- chlorinated monoclinic HfO2(-111), with 2.3 terminal Cl and 6.9 bridging Cl per nm², RuO4 adsorbed, 1.31 nm² cell: transition-state theory on optB88-vdW//r²SCAN+rVV10 (remark: not checked against measurements; includes the strain of a crowded layer) Arrhenius activation energy of molecular desorption at 250 °C 0.28 eV, log10 of the rate coefficient for molecular desorption in s⁻¹ at 150 °C 11.6, log10 of the rate coefficient for molecular desorption in s⁻¹ at 250 °C 12.3, log10 of the rate coefficient for molecular desorption in s⁻¹ at 350 °C 12.7, log10 of the rate coefficient for molecular desorption in s⁻¹ at 450 °C 13.0
- bare c-TaN(100) (distorted), reaction Ru(EtCp)(NC4H4) → Ru(NC4H4)* + EtCp* (Ru(EtCp)(NC4H4) = (ethylcyclopentadienyl)(pyrrolyl)ruthenium), 1.54 nm² cell: rev-vdW-DF2//r²SCAN+rVV10 (remark: r2SCAN+rVV10 missed its lab check on barriers; a higher saddle may lie on the way; a structure isn't fully relaxed; crowded by its periodic images; its electronic state is in doubt; the ideal slab's distortion is peculiar to this cell) ΔE‡ relative to the separated reactants -1.49 eV
- dried amorphous SiO2, with strained, exposed Si and 1.4 free OH per nm², reaction Ru(EtCp)2 → RuC14H17* + H* (Ru(EtCp)2 = bis(ethylcyclopentadienyl)ruthenium) at a full inhibitor layer of aniline (bound by aniline → C6H6N* + H*; 1.4 per nm²), 1.45 nm² cell: ωB97M-V//r²SCAN+rVV10 (remark: not checked against measurements; one patch of a glass that a learned potential made; the slab has a lower form) ΔE‡ relative to the separated reactants 1.58 eV, ΔE‡ (from the adsorbed state) 2.67 eV, energy change of reaction from isolated reactants to adsorbed products 0.30 eV
- clean Ru(0001), reaction [C8H18O3P]H* + Hf(NMe2)4 → [C8H18O3P]Hf(NMe2)3* + HNMe2 (Hf(NMe2)4 = tetrakis(dimethylamido)hafnium) at a full inhibitor layer of octylphosphonic acid (bound by OctPO3H2 → PC8H18O3* + ½ H2; 5.7 per nm²), 1.57 nm² cell: rev-vdW-DF2//r²SCAN+rVV10 (remark: not checked against measurements; a lower path may exist; an inhibitor lifts off the surface, over an unknown barrier; from a constrained structure, not a true saddle) ΔE‡ relative to the separated reactants 9.78 eV, ΔE‡ (from the adsorbed state) 10.30 eV
- wurtzite CoO(0001) with 5.7 bridging OH per nm² (a model of native cobalt oxide), tricarbonyl(trimethylenemethane)ruthenium adsorbed on a full inhibitor layer of butylphosphonic acid (bound by BuPO3H2 → PC4H10O3* + H*; 2.8 per nm²), 1.40 nm² cell, gas at 10 Pa: transition-state theory on optB88-vdW//r²SCAN+rVV10 (remark: not checked against measurements; this method nearly closes the oxide's gap; with estimated vibrations) log10(equilibrium coverage) of the molecularly adsorbed species at 250 °C, as a fraction of sites and with reactions neglected -6.2
- clean TiN(100), reaction Mo(cht)(CO)3 → C10H7MoO3* + H* (by C-H scission, on the surface's metal atoms; Mo(cht)(CO)3 = tricarbonyl(cycloheptatriene)molybdenum) at a full inhibitor layer of pyridine (bound by pyridine → C5H4N* + ½ H2; 4.5 per nm²), less one molecule per cell,, 1.78 nm² cell: r²SCAN+rVV10 (remark: not checked against measurements; a product has no bond to the surface, and might desorb) energy change of reaction from isolated reactants to adsorbed products 0.39 eV
- Cu2O(100) with 5.6 bridging OH per nm² (a model of copper's native oxide), carrying the product of O-H* + CoCp2 → O-Co(C5H5)* + CpH, reaction Co(C5H5)* + H2 → CoH* + CpH, 1.43 nm² cell, gas at 10 Pa: transition-state theory on rev-vdW-DF2//r²SCAN+rVV10 (remark: not checked against measurements; its electronic state is in doubt; the precursor's own reaction is doubtful) kB T² d ln k_des/dT for the gaseous product at 250 °C 1.78 eV, log10 of the desorption rate constant of the gaseous product in s⁻¹ at 250 °C 1.1
- clean W(110), reaction HfI4 → HfI3* + I* at a full inhibitor layer of aniline (bound by aniline → C6H6N* + ½ H2; 2.7 per nm²), 1.48 nm² cell, gas at 10 Pa: transition-state theory on optB88-vdW//r²SCAN+rVV10 (remark: not checked against measurements; a higher saddle may lie on the way; with estimated vibrations) Ea(from adsorbed state, 250 °C) in the Arrhenius rate law 0.32 eV, base-10 logarithm of the unimolecular rate constant from the adsorbed state in s⁻¹ at 250 °C 10.1, log10 of the rate constant of the reverse reaction in s⁻¹ at 250 °C 6.6, log10(forward TOF / s⁻¹) at 250 °C, without the back reaction 3.9
- clean C54-TiSi2(001), H2O adsorbed on a full inhibitor layer of 3-hexyne (bound by hexyne → C6H9* + H*; 2.6 per nm²), 1.57 nm² cell: optB88-vdW//r²SCAN+rVV10 (remark: r2SCAN+rVV10 missed its lab check on layers' densities and losses; the slab has a lower form) adsorption energy for molecular (undissociated) adsorption, negative if favourable -0.26 eV
- amorphous Al2O3 surface with an OH density of 7.2 nm⁻², reaction SiH3Cl → SiH3* + Cl* (with one of the surface's OH pulled off it and onto the Si in the product's settled form, so that the unit has no bond to the surface), 1.11 nm² cell: HSE06-D3(BJ)//r²SCAN+rVV10 (remark: r2SCAN+rVV10 missed its lab check on barriers; a lower path may exist; includes a surface proton's move; one patch of a glass that a learned potential made; the slab has a lower form) ΔE‡ (from the adsorbed state) 1.29 eV
- clean Cu(111), bis(diethylamino)silane adsorbed on a full inhibitor layer of aniline (bound by aniline → C6H6N* + ½ H2; 5.4 per nm²), 1.48 nm² cell: r²SCAN+rVV10 minimum molecule–inhibitor H–H distance 2.18 Å, height of the precursor Si atom above the topmost heavy atom of the undisturbed layer 3.9 Å, Bader charge of the adsorbate 0.00 e
- clean Co(0001), dicarbonyl(cyclopentadienyl)cobalt adsorbed on a full inhibitor layer of (dimethylamino)trimethylsilane (bound by SiMe3(NMe2) → SiC5H14N* + ½ H2; 2.0 per nm²), less one molecule per cell,, 1.47 nm² cell: optB88-vdW//r²SCAN+rVV10 (remark: not checked against measurements) adsorption energy for molecular (undissociated) adsorption, negative if favourable -2.72 eV